Computed values

Sb₂S₂Se in R3̄m, at 3 GPa by r2SCAN+rVV10 => average volume per atom 23.7 Å³/atom